DFT results

diamond cubic Si (Fd-3m), Fe on Si's site, charge -1, spin 5/2, about Td symmetry, nucleus: Si with 4 Si at 2.35 to 2.36 Å, 5.94 Å from the atom with the most spin, mean of 12 alike / PBEsol on HSE06 geometries (remark: not a gapped ground state in this method; the isotropic part lacks core polarization) / isotropic hyperfine interaction with the ²⁹Si nucleus: -4.12 MHz / anisotropic ²⁹Si hyperfine constant b (A∥ = a + 2b): -0.62 MHz